{"formula": "ordered Mg0.5Cd0.5SnAs2", "sg": "I-4, #82", "case": "H_i", "xc": "hybrid DFT (HSE06)", "transition level ε(0/+) measured from the VBM [eV]": 0.84, "transition level ε(0/+) measured down from the CBM [eV]": 0.00}
{"formula": "zinc-blende ZnSe", "sg": "F-43m", "case": "Al on Zn's site next to a vacancy of Se", "xc": "hybrid DFT (HSE06)", "remark": "the host may rearrange around Al_Zn–v_Se(-1)", "pair binding energy (positive if bound) for Fermi energy at the conduction band edge [eV]": 0.82}
{"formula": "BiInS3", "sg": "Pnma, #62", "case": "V_In, in the growth that favours it most", "xc": "r2SCAN+rVV10 with HSE06 band edges", "remark": "further charges may be stable", "energy of formation for net charge +3 with the electron chemical potential at the VBM [eV]": -0.70, "energy of formation for net charge +2 with the electron chemical potential at the VBM [eV]": 0.14, "energy of formation for net charge +1 with the electron chemical potential at the VBM [eV]": 0.64, "energy of formation for net charge -1 with the electron chemical potential at the VBM [eV]": 3.32, "energy of formation for net charge -2 with the electron chemical potential at the VBM [eV]": 4.92, "energy of formation for net charge -3 with the electron chemical potential at the VBM [eV]": 5.82}
{"formula": "Dy5Ge3C", "sg": "P63/mcm", "case": "dilute B solute on C's site", "xc": "DFT (r2SCAN)", "remark": "Another defect let the crystal relax to a form that is 6 meV per atom lower, so the crystal may be unstable, though in a metal so small a gain may come from the sampling of k-points; with a chemical potential of -0.37 eV for the replaced atom", "enthalpy of solution from the pure element [eV]": -0.23}
{"formula": "SmCu2Sn2 (102)", "sg": "P4/nmm, #129", "case": "outermost layer Cu, subsurface Sm", "xc": "DFT (r2SCAN)", "electron work function [eV]": 4.1}
{"formula": "CoNi5 (100)", "sg": "P4/mmm, #123", "case": "outermost layer half a plane of CoNi2, subsurface 3 Ni", "xc": "DFT (r2SCAN)", "electron work function [eV]": 4.5}
{"formula": "CrNi2Ir", "sg": "I-4m2", "case": "(101) surface, ending in Cr over Ir", "xc": "DFT (r2SCAN)", "electron work function [eV]": 4.1}
{"formula": "MgFe2O4 (magnesium ferrite)", "sg": "Cmcm, #63", "case": "(100) face, outermost layer MgFe2O4, subsurface MgFe2O4, from the bulk band edges", "xc": "hybrid DFT (HSE06)", "electron affinity (EA) [eV]": 4.1}